Relaxed structures from a DFT study of these cases:
- N on Si's site with added H near the interface of HfO2 on Si(001)
- N on Si's site near the interface of HfO2 on Si(001)

They can include metastable forms and reference structures, such as a clean host or a free molecule. Learned potentials proposed many of the starting structures, and made any amorphous part.

A periodic cell (H4Hf39NO90Si103, charge -1), relaxed in HSE06:
237
Lattice="10.8885 0 0 0 10.8885 0 -0.3885 -0.5417 31.6355" pbc="T T T"
O 6.595 9.68 0.107
O 1.436 9.432 0.171
O 1.253 4.206 0.323
Si 7.696 8.456 0.437
Si 0.221 10.511 0.408
Si 2.441 3.104 0.594
Si 5.525 10.851 0.585
Si 5.904 5 0.746
Si 0.028 5.239 0.666
Si 2.488 8.306 0.73
Si 7.538 3.233 0.82
Si 1.267 1.357 1.718
Si 9.41 9.519 1.743
Si 6.745 6.845 1.918
Si 4.012 9.598 1.926
Si 6.666 1.432 2.01
Si 4.047 4.139 1.952
Si 9.376 4.101 1.993
Si 1.208 6.814 1.974
Si 8.129 0.032 3.197
Si 2.606 0.079 3.221
Si 10.788 2.661 3.198
Si 10.708 8.202 3.246
Si 2.656 5.498 3.281
Si 8.105 5.544 3.339
Si 5.345 8.187 3.262
Si 5.288 2.745 3.372
Si 9.44 1.366 4.619
Si 1.266 4.077 4.559
Si 1.223 9.582 4.572
Si 6.734 9.57 4.568
Si 3.927 1.383 4.676
Si 6.699 4.152 4.651
Si 3.973 6.863 4.652
Si 9.442 6.868 4.697
Si 5.351 0.018 5.951
Si 10.774 0.022 5.99
Si 2.583 2.761 6.001
Si 8.077 2.754 5.968
Si -0.065 5.454 5.955
Si 5.33 5.504 6.015
Si 2.584 8.22 5.96
Si 8.05 8.234 5.989
Si 1.227 1.395 7.348
Si 6.696 1.39 7.325
Si 9.458 4.114 7.323
Si 1.257 6.826 7.341
Si 3.967 9.565 7.309
Si 3.963 4.12 7.353
Si 6.692 6.892 7.353
Si 9.404 9.565 7.364
Si 8.085 5.502 8.634
Si 2.599 0.023 8.662
Si 8.039 0.039 8.718
Si 5.327 2.741 8.691
Si -0.091 2.764 8.727
Si 2.614 5.478 8.722
Si 5.315 8.247 8.712
Si 10.762 8.18 8.695
Si 3.931 1.368 10.038
Si 6.727 4.152 9.969
Si 1.248 9.548 10.03
Si 9.413 1.403 10.056
Si 1.296 4.093 10.123
Si 9.409 6.819 10.064
Si 3.976 6.858 10.053
Si 6.639 9.622 10.117
Si 5.361 5.471 11.343
Si -0.092 0.042 11.383
Si 8.05 2.808 11.355
Si -0.106 5.453 11.43
Si 2.605 8.203 11.401
Si 7.98 8.163 11.385
Si 5.255 0.12 11.508
Si 2.681 2.711 11.504
Si 9.328 9.596 12.625
Si 6.471 1.783 12.743
Si 1.323 6.768 12.75
Si 1.255 1.347 12.838
Si 4.271 3.98 12.783
Si 9.401 4.104 12.789
Si 6.666 6.768 12.794
Si 3.894 9.552 12.831
N 5.636 3.146 13.584
Si 7.874 0.195 13.823
Si 10.667 8.133 13.942
Si 2.776 5.317 14.1
Si 5.227 8.09 14.123
Si -0.118 2.741 14.164
Si 7.947 5.32 14.19
Si 2.558 -0.01 14.275
Si 6.66 9.62 15.132
Si 6.305 3.766 15.163
Si 9.233 1.345 15.316
Si 9.446 6.714 15.373
Si 1.093 9.402 15.399
Si 1.365 4.048 15.504
Si 3.964 1.256 15.639
Si 3.928 6.719 15.629
Si 8.115 8.335 16.357
Si 10.306 10.581 16.532
Si 7.458 2.249 16.575
Si 1.963 7.602 16.616
Si 0.343 5.831 16.662
Si 5.482 -0.069 16.758
Si 2.91 2.858 16.901
Si 5.099 5.07 16.968
O 6.977 7.647 17.25
O 9.16 9.464 17.17
O 6.617 1.027 17.329
O 3.996 3.965 17.596
H 7.932 3.161 17.657
O 10.562 0.384 18.01
H 2.139 8.018 18.026
O 5.035 9.795 18.001
O -0.031 5.376 18.172
O 5.832 5.601 18.348
O 2.342 2.368 18.38
Hf 5.952 7.954 18.923
Hf 9.18 10.188 19.271
Hf 0.961 1.34 19.43
O 7.667 8.937 19.377
O 3.888 7.824 19.533
O 1.638 10.243 19.531
Hf 3.649 9.937 19.687
O 10.538 2.785 19.754
O 8.569 6.108 19.821
O 8.043 0.848 19.858
O 4.258 1.008 19.93
Hf 10.093 4.81 19.901
O 5.899 2.942 20.016
Hf 3.852 3.131 20.104
Hf 6.778 4.903 20.336
O 10.051 8.708 20.293
O 2.413 4.527 20.47
O 8.457 3.73 20.558
O 6.471 7.05 20.631
O 5.437 9.699 20.633
Hf 6.193 0.884 20.734
O 10.444 0.332 20.756
O 4.76 5.02 20.942
O 2.022 1.921 21.057
Hf 3.303 6.57 21.088
Hf 8.313 7.782 21.115
Hf 9.172 1.98 21.316
Hf 0.81 9.533 21.446
O 0.278 5.225 21.515
O 1.47 7.599 21.544
O 2.903 10.03 21.621
O 7.572 9.85 21.874
O 7.291 1.907 22.136
O 3.964 2.872 22.182
Hf 1.619 3.765 22.253
O 4.395 7.615 22.278
O 6.842 4.938 22.412
O 9.086 6.326 22.403
O -0.276 2.773 22.532
O 5.212 0.481 22.619
Hf 3.165 0.86 22.682
Hf 5.642 9.083 22.712
O 10.15 8.698 22.847
O 3.008 5.394 22.898
Hf 0.11 6.72 22.965
Hf 4.985 4.484 23.146
O 7.344 7.915 23.202
O 1.018 -0.307 23.253
O 9.163 0.72 23.4
O 1.988 2.208 23.652
Hf 8.571 9.701 23.674
Hf 6.759 1.46 24.041
O 0.825 5 24.026
Hf 7.768 5.965 23.974
Hf 0.159 1.435 24.055
O 5.98 3.218 24.304
O 1.601 7.672 24.316
O 3.273 -0.279 24.445
O 6.599 10.325 24.412
O 5.672 5.942 24.481
O 4.92 8.535 24.723
O 9.887 6.606 24.814
Hf 2.583 5.927 24.902
O 3.625 4.176 25.068
O 8.494 4.38 25.181
Hf 1.612 9.547 25.177
O 0.187 2.811 25.514
O 5.096 1.334 25.575
O 7.938 1.48 25.749
Hf 10.456 4.756 25.733
O 8.791 9.566 25.674
O 0.704 0.369 25.768
O 7.596 6.99 25.82
Hf 4.784 10.25 25.815
Hf 5.621 7.21 26.072
Hf 4.308 2.949 26.417
O 1.363 5.576 26.496
O 3.608 6.754 26.475
Hf 9.369 7.734 26.526
O 0.295 8.688 26.673
O 3.041 9.409 26.689
Hf 7.742 3.261 26.827
O 5.877 4.144 26.877
O 6.171 9.156 27.016
Hf 7.975 -0.146 27.268
Hf 0.432 1.787 27.331
O 9.726 3.348 27.333
O 2.442 2.65 27.35
O 9.864 5.954 27.486
O 9.791 0.44 27.844
O 4.44 0.296 27.917
O 7.1 1.694 28.018
Hf 2.231 6.556 28.059
O 6.013 6.721 28.129
O 8.868 8.849 28.189
O 1.394 0.157 28.515
Hf 3.051 9.846 28.626
O 7.776 4.325 28.71
O 3.601 5.24 28.704
Hf -0.126 9.671 28.671
O 4.681 2.92 28.751
Hf 5.783 4.852 28.869
O 1.61 8.367 28.908
Hf 10.014 4.579 29.008
O 6.932 -0.462 29.117
O 0.459 2.914 29.085
Hf 2.43 3.561 29.176
O 1.13 5.29 29.159
Hf 6.37 8.477 29.16
Hf 5.603 1.128 29.252
O 4.428 8.636 29.394
O 7.483 7.44 30.536
O 10.238 10.199 30.521
O 2.742 2.416 30.768
O 5.415 4.831 30.807
O 4.715 0.237 30.867
O 9.792 5.086 30.919
H 7.385 2.307 31.002
H 2.749 7.077 31.216

A periodic cell (H4Hf39NO90Si103, charge -1), relaxed in HSE06:
237
Lattice="10.8885 0 0 0 10.8885 0 -0.3885 -0.5417 31.6355" pbc="T T T"
O 6.606 9.677 0.085
O 1.457 9.445 0.165
O 1.273 4.215 0.308
Si 7.709 8.454 0.426
Si 0.233 10.513 0.408
Si 2.452 3.104 0.586
Si 5.541 10.849 0.58
Si 5.918 5 0.745
Si 0.043 5.242 0.662
Si 2.504 8.313 0.721
Si 7.558 3.236 0.813
Si 1.281 1.361 1.715
Si 9.424 9.518 1.736
Si 4.061 4.135 1.944
Si 6.764 6.846 1.911
Si 4.032 9.598 1.922
Si 6.688 1.431 1.999
Si 9.396 4.102 1.99
Si 1.227 6.818 1.964
Si 8.148 0.034 3.189
Si 2.627 0.084 3.213
Si 10.808 2.665 3.195
Si 10.728 8.205 3.237
Si 2.675 5.501 3.271
Si 8.127 5.549 3.332
Si 5.366 8.189 3.256
Si 5.308 2.743 3.36
Si 9.46 1.367 4.61
Si 1.288 4.082 4.553
Si 6.719 4.152 4.634
Si 3.995 6.863 4.641
Si 1.245 9.586 4.56
Si 6.757 9.573 4.561
Si 3.951 1.385 4.67
Si 9.466 6.872 4.69
Si 5.375 0.021 5.946
Si -0.039 5.461 5.948
Si 2.607 8.224 5.946
Si 10.798 0.026 5.977
Si 2.61 2.768 5.993
Si 8.097 2.759 5.953
Si 5.356 5.504 5.999
Si 8.077 8.241 5.981
Si 1.251 1.4 7.333
Si 6.723 1.395 7.316
Si 3.99 4.128 7.344
Si 9.477 4.12 7.305
Si 1.286 6.836 7.333
Si 6.72 6.89 7.334
Si 3.993 9.562 7.298
Si 9.435 9.572 7.356
Si 2.621 0.022 8.643
Si 8.115 5.511 8.622
Si 8.075 0.05 8.71
Si 5.356 2.748 8.679
Si -0.07 2.775 8.703
Si 2.648 5.493 8.715
Si -0.1 8.187 8.689
Si 5.346 8.24 8.694
Si 3.953 1.367 10.01
Si 9.448 1.422 10.048
Si 6.757 4.161 9.955
Si 1.274 9.556 10.026
Si 1.304 4.116 10.091
Si 9.439 6.826 10.059
Si 4.017 6.864 10.057
Si 6.685 9.604 10.086
Si 8.107 2.849 11.344
Si 5.42 5.489 11.349
Si -0.061 0.058 11.38
Si 5.295 0.097 11.445
Si 2.681 2.725 11.443
Si -0.085 5.459 11.43
Si 2.638 8.217 11.398
Si 8.009 8.155 11.39
Si 9.365 9.602 12.616
Si 6.516 1.753 12.651
Si 4.276 3.964 12.71
Si 1.357 6.778 12.741
Si 1.285 1.387 12.826
Si 9.397 4.169 12.821
Si 6.752 6.732 12.829
Si 3.951 9.562 12.819
N 5.563 3.012 13.508
Si 7.899 0.198 13.805
Si -0.142 8.191 13.953
Si -0.111 2.769 14.147
Si 2.807 5.305 14.074
Si 5.272 8.072 14.092
Si 2.651 0.07 14.253
Si 7.922 5.261 14.309
Si 6.669 9.62 15.117
Si 9.236 1.376 15.299
Si 5.674 3.136 15.295
Si 9.473 6.75 15.318
Si 1.171 9.479 15.42
Si 1.345 4.096 15.495
Si 3.977 6.695 15.593
Si 4.011 1.356 15.778
Si 8.133 8.334 16.343
Si 10.305 -0.284 16.538
Si 7.42 2.195 16.569
Si 2.019 7.62 16.594
Si 0.34 5.892 16.66
Si 5.537 -0.106 16.803
Si 2.816 2.931 16.976
Si 5.051 4.988 16.977
O 6.995 7.645 17.241
O 9.173 9.468 17.166
O 6.731 0.898 17.393
H 7.806 3.192 17.607
O 3.872 4.023 17.726
O 10.532 0.398 18.025
H 2.225 8.031 18
O 4.998 9.756 17.991
O -0.025 5.408 18.169
O 5.848 5.54 18.314
O 2.244 2.351 18.395
Hf 5.941 7.927 18.897
Hf 9.144 10.186 19.271
O 7.63 8.938 19.373
Hf 0.915 1.316 19.472
O 3.879 7.804 19.537
O 1.609 10.221 19.547
Hf 3.626 9.916 19.707
O 10.512 2.782 19.773
O 8.556 6.104 19.823
O 8.022 0.846 19.885
O 4.231 0.996 19.901
Hf 10.082 4.809 19.887
O 5.869 2.927 20.017
Hf 3.821 3.124 20.121
Hf 6.756 4.886 20.325
O 10.013 8.708 20.299
O 2.38 4.516 20.488
O 8.435 3.729 20.553
O 6.446 7.029 20.607
O 5.411 9.7 20.642
Hf 6.163 0.88 20.741
O 10.41 0.323 20.777
O 4.735 5.007 20.936
O 2.006 1.912 21.076
Hf 3.286 6.559 21.092
Hf 8.281 7.771 21.111
Hf 9.139 1.984 21.329
O 0.242 5.219 21.517
O 1.447 7.59 21.545
Hf 0.782 9.52 21.457
O 2.882 10.022 21.634
O 7.542 9.847 21.88
O 7.257 1.914 22.146
O 3.952 2.861 22.195
Hf 1.587 3.763 22.267
O 4.379 7.608 22.279
O 6.817 4.934 22.41
O 9.06 6.33 22.408
O 10.586 2.77 22.545
O 5.184 0.475 22.625
Hf 3.137 0.854 22.7
Hf 5.615 9.085 22.721
O 2.991 5.389 22.903
O 10.133 8.697 22.856
Hf 0.085 6.715 22.967
Hf 4.966 4.477 23.152
O 7.314 7.909 23.198
O 1 -0.307 23.259
O 9.135 0.717 23.404
O 1.963 2.207 23.664
Hf 8.546 9.696 23.674
Hf 6.736 1.458 24.05
O 0.806 4.999 24.026
Hf 7.743 5.96 23.975
Hf 0.133 1.429 24.064
O 5.961 3.219 24.321
O 1.583 7.672 24.316
O 6.577 10.323 24.418
O 3.251 -0.282 24.458
O 5.651 5.941 24.484
O 4.896 8.534 24.73
O 9.87 6.604 24.817
Hf 2.567 5.929 24.904
O 3.605 4.175 25.072
O 8.477 4.379 25.181
Hf 1.591 9.542 25.185
O 0.167 2.809 25.518
O 5.077 1.33 25.58
Hf 10.438 4.756 25.737
O 8.773 9.565 25.674
O 0.682 0.366 25.774
O 7.922 1.481 25.75
O 7.577 6.99 25.818
Hf 4.764 10.247 25.826
Hf 5.604 7.209 26.078
Hf 4.296 2.952 26.418
O 1.345 5.578 26.496
O 3.592 6.75 26.478
Hf 9.349 7.733 26.528
O 0.277 8.684 26.676
O 3.022 9.403 26.697
Hf 7.725 3.264 26.829
O 5.863 4.152 26.877
O 6.154 9.155 27.02
Hf 7.959 -0.145 27.269
Hf 0.417 1.788 27.336
O 9.709 3.349 27.335
O 2.427 2.653 27.351
O 9.845 5.954 27.487
O 9.774 0.441 27.848
O 4.421 0.294 27.921
O 7.083 1.696 28.017
Hf 2.214 6.556 28.062
O 5.998 6.726 28.133
O 8.851 8.851 28.189
O 1.378 0.156 28.515
Hf 3.033 9.843 28.634
O 4.667 2.924 28.745
O 7.762 4.327 28.711
O 3.586 5.242 28.711
Hf -0.142 9.671 28.671
Hf 5.769 4.856 28.87
O 1.593 8.366 28.91
Hf 9.997 4.579 29.011
O 6.918 -0.458 29.114
O 0.443 2.913 29.088
Hf 2.414 3.561 29.177
O 1.112 5.29 29.155
Hf 6.359 8.481 29.169
Hf 5.587 1.132 29.251
O 4.415 8.639 29.401
O 7.491 7.435 30.525
O 10.237 10.197 30.524
O 2.745 2.405 30.757
O 5.416 4.831 30.808
O 4.718 0.241 30.871
O 9.792 5.087 30.922
H 7.406 2.316 30.994
H 2.764 7.086 31.205

A periodic cell (H5Hf39NO90Si103, charge -2), relaxed in r2SCAN:
238
Lattice="10.8885 0 0 0 10.8885 0 -0.3885 -0.5417 31.6355" pbc="T T T"
O 1.349 9.335 0.149
O 1.2 4.132 0.272
Si 7.655 8.378 0.375
Si 0.176 10.463 0.386
Si 5.393 10.722 0.434
Si 2.416 3.057 0.53
Si 10.879 5.176 0.644
Si 7.467 3.168 0.731
Si 5.847 4.961 0.712
Si 2.417 8.21 0.676
Si 1.249 1.297 1.669
Si 9.346 9.463 1.687
Si 6.565 1.331 1.852
Si 9.32 4.014 1.926
Si 3.993 4.086 1.912
Si 6.713 6.783 1.885
Si 3.952 9.495 1.866
Si 1.161 6.734 1.954
Si 8.035 -0.034 3.109
Si 10.742 2.586 3.141
Si 2.568 0 3.168
Si 5.298 8.111 3.22
Si 10.648 8.134 3.191
Si 5.234 2.646 3.28
Si 2.605 5.423 3.257
Si 8.064 5.458 3.292
Si 9.372 1.287 4.539
Si 1.212 3.999 4.523
Si 1.173 9.505 4.511
Si 6.683 9.502 4.522
Si 3.89 1.301 4.623
Si 6.641 4.048 4.571
Si 3.928 6.785 4.612
Si 9.401 6.79 4.648
Si 5.305 -0.059 5.918
Si 10.712 -0.059 5.917
Si 8.019 2.671 5.905
Si 5.282 5.397 5.949
Si 10.779 5.383 5.922
Si 2.531 8.143 5.909
Si 8.005 8.155 5.939
Si 2.54 2.676 5.953
Si 1.168 1.308 7.28
Si 6.657 1.311 7.291
Si 3.914 4.037 7.317
Si 9.389 4.036 7.259
Si 1.218 6.757 7.31
Si 6.651 6.778 7.276
Si 3.917 9.474 7.262
Si 9.37 9.485 7.318
Si 2.539 -0.064 8.601
Si 10.72 2.678 8.643
Si 8.044 5.426 8.599
Si 5.264 8.107 8.629
Si 8.009 -0.046 8.681
Si 5.29 2.667 8.66
Si 2.568 5.402 8.694
Si 10.725 8.11 8.674
Si 3.872 1.277 9.97
Si 9.381 1.333 10.028
Si 1.18 4.022 10.035
Si 6.695 4.083 9.951
Si 9.372 6.742 10.043
Si 3.947 6.764 10.045
Si 1.216 9.479 10.017
Si 6.614 9.453 10.002
Si 5.214 -0.087 11.328
Si 8.026 2.741 11.34
Si -0.12 -0.016 11.375
Si 2.542 2.632 11.367
Si 5.335 5.381 11.36
Si 10.731 5.378 11.426
Si 2.58 8.13 11.391
Si 7.947 8.074 11.373
Si 6.402 1.529 12.514
Si 4.121 3.814 12.632
Si 9.293 9.536 12.606
Si 1.312 6.684 12.738
Si 1.232 1.306 12.835
Si 9.361 4.043 12.832
Si 6.649 6.687 12.826
Si 3.895 9.486 12.812
N 5.204 2.575 13.259
Si 7.855 0.159 13.798
Si 10.687 8.114 13.915
Si 2.819 5.253 14.087
Si 5.241 8.064 14.14
Si -0.103 2.714 14.2
H 5.509 2.874 14.215
Si 2.581 -0.034 14.26
Si 7.979 5.322 14.28
Si 6.649 9.629 15.16
Si 9.195 1.343 15.304
Si 9.475 6.761 15.369
Si 1.103 9.4 15.363
Si 1.396 4.065 15.533
Si 3.969 6.674 15.639
Si 6.603 4.065 15.711
Si 3.361 0.774 16.347
Si 8.129 8.358 16.401
Si 10.334 -0.279 16.515
Si 2.005 7.616 16.592
Si 0.36 5.864 16.665
Si 5.505 -0.036 16.808
Si 7.639 2.318 16.816
Si 2.989 2.988 16.995
Si 5.253 5.226 17.162
O 9.189 9.496 17.187
O 6.584 1.114 17.335
O 7.036 7.649 17.334
O 4.135 4.05 17.699
O 10.598 0.442 17.988
H 8.402 2.673 18.038
H 2.199 8.043 17.999
O 5.2 9.788 18.062
O -0.011 5.425 18.185
O 2.363 2.662 18.511
O 5.756 5.838 18.623
Hf 6.013 8.013 19.024
Hf 9.241 10.247 19.279
Hf 1.027 1.408 19.39
O 7.753 8.98 19.427
O 3.912 7.925 19.594
Hf 3.683 10.034 19.625
O 1.657 10.304 19.561
O 10.575 2.833 19.769
O 8.069 0.889 19.886
O 4.297 1.11 19.904
Hf 10.115 4.865 19.917
O 8.59 6.181 19.861
O 5.951 3.055 20.037
Hf 3.894 3.239 20.104
O 10.143 8.767 20.282
Hf 6.828 5.006 20.441
O 2.471 4.641 20.514
O 8.496 3.792 20.605
O 5.472 9.799 20.646
Hf 6.218 0.98 20.738
O 10.49 0.401 20.762
O 6.534 7.195 20.817
O 2.049 1.987 21.069
O 4.813 5.111 21.055
Hf 3.334 6.654 21.12
Hf 8.413 7.883 21.18
Hf 9.219 2.031 21.334
Hf 0.868 9.604 21.448
O 0.309 5.278 21.529
O 1.507 7.659 21.582
O 2.952 10.114 21.605
O 7.64 9.883 21.898
O 7.323 1.98 22.16
O 4.003 2.932 22.202
Hf 1.661 3.822 22.266
O 4.398 7.7 22.346
O 9.123 6.352 22.436
O 6.893 4.95 22.497
O 5.254 0.548 22.637
O -0.234 2.835 22.556
Hf 3.211 0.917 22.685
Hf 5.709 9.123 22.698
O 10.151 8.73 22.829
O 3.028 5.463 22.94
Hf 0.147 6.772 22.98
Hf 4.997 4.539 23.188
O 1.041 -0.266 23.277
O 7.412 7.978 23.297
O 9.201 0.787 23.413
O 2.035 2.261 23.677
Hf 8.615 9.765 23.714
Hf 7.815 6.025 24.009
Hf 0.203 1.488 24.066
Hf 6.791 1.51 24.053
O 0.854 5.053 24.053
O 1.625 7.741 24.346
O 5.972 3.257 24.382
O 6.652 10.382 24.423
O 3.304 -0.232 24.462
O 5.703 6 24.513
O 4.964 8.597 24.748
O 9.931 6.668 24.845
Hf 2.612 6.006 24.931
O 3.645 4.245 25.084
O 8.539 4.425 25.209
Hf 1.662 9.606 25.218
O 0.235 2.867 25.53
O 5.13 1.356 25.588
O 8.84 9.619 25.713
O 0.728 0.415 25.793
O 7.98 1.521 25.77
Hf 10.507 4.813 25.752
Hf 4.798 10.291 25.849
O 7.64 7.024 25.871
Hf 5.662 7.267 26.082
Hf 4.373 3.003 26.387
O 1.403 5.652 26.538
O 3.65 6.835 26.493
Hf 9.4 7.778 26.561
O 0.338 8.728 26.721
Hf 7.789 3.294 26.831
O 3.062 9.496 26.756
O 5.93 4.193 26.889
O 6.232 9.217 27.047
Hf 7.999 -0.12 27.301
Hf 0.472 1.833 27.343
O 2.499 2.698 27.335
O 9.765 3.384 27.354
O 9.897 5.999 27.513
O 4.496 0.339 27.928
O 9.818 0.499 27.859
O 7.103 1.72 28.029
Hf 2.309 6.656 28.1
O 6.091 6.745 28.116
O 8.891 8.898 28.22
O 1.435 0.223 28.543
O 7.821 4.344 28.735
O 3.662 5.295 28.686
Hf -0.071 9.722 28.662
Hf 3.122 9.928 28.748
O 4.722 2.963 28.765
Hf 5.848 4.898 28.868
Hf 10.077 4.625 29.01
O 1.649 8.455 28.976
O 0.523 2.974 29.087
Hf 2.499 3.617 29.147
O 6.943 -0.427 29.187
O 1.189 5.362 29.185
Hf 6.385 8.494 29.164
Hf 5.628 1.176 29.27
O 4.41 8.502 29.278
O 7.502 7.36 30.483
O 10.223 10.224 30.508
O 4.477 0.02 30.68
O 2.776 2.419 30.727
O 5.375 4.859 30.794
H 7.295 2.284 30.891
O 9.771 5.103 30.916
H 2.678 6.989 31.155
O 6.119 9.028 31.592

A periodic cell (H5Hf39NO90Si103, charge -2), relaxed in r2SCAN:
238
Lattice="10.8885 0 0 0 10.8885 0 -0.3885 -0.5417 31.6355" pbc="T T T"
O 1.396 9.366 0.142
O 1.241 4.161 0.268
Si 7.685 8.388 0.381
Si 0.203 10.471 0.393
Si 2.439 3.066 0.544
Si 5.446 10.747 0.471
Si 0.016 5.189 0.648
Si 7.505 3.176 0.74
Si 5.878 4.964 0.718
Si 2.453 8.233 0.681
Si 1.272 1.309 1.68
Si 9.382 9.467 1.7
Si 6.619 1.346 1.886
Si 9.356 4.024 1.938
Si 4.028 4.093 1.923
Si 6.743 6.791 1.89
Si 3.989 9.511 1.879
Si 1.192 6.753 1.953
Si 8.086 -0.024 3.135
Si 2.602 0.015 3.179
Si 10.776 2.601 3.159
Si 5.334 8.124 3.231
Si 10.687 8.148 3.208
Si 5.28 2.663 3.299
Si 2.638 5.443 3.261
Si 8.1 5.473 3.3
Si 1.25 4.018 4.535
Si 1.212 9.521 4.532
Si 6.721 9.511 4.535
Si 3.93 1.318 4.63
Si 9.418 1.299 4.567
Si 6.69 4.062 4.593
Si 3.962 6.802 4.626
Si 9.437 6.8 4.661
Si 5.346 -0.04 5.925
Si 10.762 -0.039 5.946
Si 8.072 2.688 5.935
Si -0.073 5.398 5.939
Si 2.573 8.167 5.936
Si 2.586 2.697 5.959
Si 5.316 5.408 5.958
Si 8.04 8.162 5.954
Si 1.232 1.334 7.302
Si 6.692 1.33 7.306
Si 9.453 4.045 7.3
Si 3.954 4.052 7.335
Si 1.256 6.768 7.327
Si 6.682 6.781 7.288
Si 3.961 9.513 7.285
Si 9.404 9.498 7.327
Si 2.607 -0.008 8.649
Si 8.062 5.416 8.615
Si 5.297 8.123 8.629
Si 8.047 -0.027 8.686
Si -0.063 2.71 8.692
Si 5.322 2.677 8.685
Si 2.608 5.413 8.717
Si 10.76 8.126 8.68
Si 9.448 1.351 10.009
Si 6.709 4.081 9.986
Si 9.397 6.74 10.026
Si 3.978 6.79 10.048
Si 1.259 9.51 10.005
Si 6.644 9.462 9.996
Si 3.929 1.332 10.064
Si 1.309 4.025 10.137
Si 8.089 2.733 11.319
Si 5.252 -0.104 11.352
Si -0.067 0.009 11.372
Si -0.136 5.389 11.412
Si 5.355 5.415 11.371
Si 7.984 8.083 11.354
Si 2.59 8.153 11.387
Si 2.727 2.717 11.58
Si 6.664 1.335 12.509
Si 9.371 9.504 12.573
Si 1.2 6.811 12.722
Si 1.262 1.331 12.846
Si 9.386 4.052 12.808
Si 6.667 6.732 12.802
Si 3.89 9.489 12.828
Si 4.111 4.211 12.969
H 5.847 2.166 13.431
Si 7.992 0.006 13.801
Si 10.641 8.144 13.949
Si 2.585 5.505 14.114
Si 5.219 8.051 14.147
Si -0.114 2.72 14.195
Si 7.978 5.324 14.215
Si 2.577 -0.022 14.276
N 5.011 3.887 14.324
Si 6.651 9.585 15.152
Si 9.171 1.345 15.289
Si 6.289 4.041 15.386
Si 9.456 6.731 15.391
Si 1.07 9.431 15.391
Si 1.353 4.082 15.536
Si 3.975 1.232 15.647
Si 3.878 6.744 15.675
Si 8.105 8.327 16.4
Si 10.282 -0.266 16.522
Si 7.397 2.27 16.576
Si 0.345 5.867 16.705
Si 1.942 7.669 16.666
Si 5.477 -0.072 16.768
Si 2.965 2.906 16.9
Si 5.136 5.197 17.12
O 9.155 9.486 17.189
O 7.008 7.62 17.338
O 6.602 1.026 17.378
H 8.027 3.083 17.669
O 4.051 3.994 17.668
O 10.559 0.437 18.002
O 5.068 9.787 18.038
H 2.071 8.123 18.073
O -0.045 5.442 18.226
O 2.354 2.42 18.38
O 5.731 5.768 18.561
Hf 5.959 7.989 18.992
Hf 9.185 10.238 19.268
Hf 0.959 1.399 19.416
O 7.681 8.988 19.415
O 1.643 10.306 19.535
O 3.876 7.881 19.588
Hf 3.651 9.989 19.671
O 10.535 2.843 19.773
O 8.541 6.17 19.847
O 8.046 0.901 19.876
O 4.266 1.066 19.929
Hf 10.074 4.867 19.937
O 5.908 3.019 20.03
Hf 3.861 3.184 20.079
O 10.084 8.758 20.273
Hf 6.778 4.981 20.41
O 2.429 4.579 20.473
O 8.449 3.783 20.603
Hf 6.195 0.943 20.736
O 5.433 9.759 20.657
O 10.447 0.384 20.768
O 6.482 7.161 20.77
O 4.767 5.083 21.027
O 2.021 1.968 21.059
Hf 3.296 6.622 21.113
Hf 8.354 7.861 21.157
Hf 9.174 2.026 21.335
Hf 0.816 9.588 21.445
O 0.296 5.27 21.533
O 1.468 7.649 21.567
O 2.902 10.083 21.624
O 7.59 9.889 21.892
O 7.283 1.965 22.154
O 3.972 2.91 22.189
Hf 1.633 3.799 22.253
O 4.363 7.672 22.333
O 9.091 6.342 22.417
O -0.266 2.821 22.55
O 6.852 4.951 22.473
O 5.222 0.523 22.637
Hf 3.183 0.901 22.685
Hf 5.663 9.107 22.711
O 10.12 8.723 22.822
O 2.992 5.434 22.923
Hf 0.116 6.76 22.977
Hf 4.969 4.52 23.174
O 0.998 -0.285 23.276
O 7.372 7.964 23.265
O 9.161 0.777 23.409
O 2.001 2.242 23.667
Hf 8.581 9.753 23.701
O 0.823 5.04 24.048
Hf 7.778 6.009 23.996
Hf 0.167 1.474 24.065
Hf 6.762 1.496 24.052
O 1.599 7.724 24.335
O 5.955 3.248 24.36
O 6.616 10.366 24.429
O 3.274 -0.242 24.459
O 5.669 5.987 24.503
O 4.927 8.58 24.744
O 9.896 6.657 24.832
Hf 2.583 5.984 24.922
O 3.617 4.224 25.079
O 8.506 4.415 25.195
Hf 1.628 9.59 25.208
O 0.204 2.855 25.524
O 5.101 1.354 25.586
Hf 10.472 4.801 25.745
O 8.812 9.609 25.698
O 0.703 0.405 25.789
O 7.953 1.514 25.761
Hf 4.776 10.282 25.845
O 7.606 7.018 25.853
Hf 5.629 7.252 26.084
Hf 4.338 2.992 26.401
O 1.371 5.633 26.526
O 3.618 6.812 26.488
Hf 9.37 7.769 26.551
O 0.309 8.715 26.705
O 3.039 9.474 26.743
Hf 7.757 3.29 26.828
O 5.899 4.192 26.878
O 6.199 9.206 27.039
Hf 7.972 -0.121 27.29
Hf 0.442 1.824 27.341
O 2.463 2.69 27.34
O 9.735 3.375 27.345
O 9.866 5.991 27.503
O 4.463 0.333 27.927
O 9.791 0.486 27.855
O 7.083 1.72 28.022
Hf 2.266 6.63 28.089
O 6.053 6.747 28.123
O 8.863 8.888 28.21
O 1.406 0.209 28.534
O 7.792 4.344 28.727
O 3.626 5.286 28.698
Hf -0.103 9.711 28.664
Hf 3.088 9.907 28.717
O 4.696 2.958 28.75
Hf 5.814 4.893 28.866
Hf 10.037 4.614 29.01
O 1.621 8.433 28.954
O 0.484 2.958 29.09
O 6.928 -0.427 29.165
Hf 2.459 3.605 29.159
O 1.15 5.345 29.175
Hf 6.378 8.495 29.175
Hf 5.602 1.17 29.268
O 4.407 8.543 29.316
O 7.512 7.37 30.483
O 10.224 10.21 30.513
O 4.543 0.077 30.735
O 2.773 2.408 30.726
O 5.387 4.851 30.795
H 7.324 2.283 30.901
O 9.775 5.093 30.92
H 2.708 7.01 31.157
O 6.157 9.047 31.603
